DFT results

triclinic KAg2SbS3 (P-1) was studied in r²SCAN, where its gap slope with pressure equals -33.8 meV/GPa, its calculated gap slope with log volume equals 0.89 eV, its calculated least direct gap slope with log volume equals 0.90 eV and its hydrostatic bulk modulus equals 26.4 GPa. Within r2SCAN+rVV10, monoclinic C10H6Br6HgN2 (C2/m) is found to have a bulk over shear modulus of 2.58, a longitudinal sound speed of 2.48 km/s, a transverse sound speed of 1.26 km/s, a mean sound speed of 1.41 km/s, a Debye temperature of 166 K and a minimum lattice thermal conductivity of 0.44 W/(m K). Within r2SCAN+rVV10, C16H16CuN4O8 (P-1) is found to have an effective density of valence states at 300 K of 5.9e+20 per cm³, a distance to the next valence band of its spin of 0.32 eV and a distance to the valence top of the other spin of 0.00 eV. K3NpCl7 (Cm) was studied in r2SCAN+rVV10, where its hole mass (at 18° from the normal to the ab plane) equals 49 m_e.